Computed values

r2SCAN gives LaCuGa3 (I4mm) a net magnetic moment of 0.00 μB per atom. r2SCAN+U+rVV10 predicts that ScMoO2 (C2/c, monoclinic) has a net magnetic moment of 0.00 μB per atom. HSE06 predicts that Zn2AsI (I-42d, tetragonal) has a net magnetic moment of 0.00 μB per atom. r2SCAN gives Zr3C2 (C2/m) a net magnetic moment of 0.00 μB per atom. r2SCAN gives RhCu6 (R-3m, rhombohedral) a net magnetic moment of 0.00 μB per atom. r2SCAN+rVV10 predicts that Hg7PtIn32Se24 (P1, triclinic) has a net magnetic moment of 0.00 μB per atom. r2SCAN+rVV10 predicts that BaHo2O4 (Pnma, orthorhombic) (remark: 4f moments left out) has a net magnetic moment of 0.00 μB per atom. r2SCAN gives NiGa7Si8O28 (P1) a net magnetic moment of 0.00 μB per atom.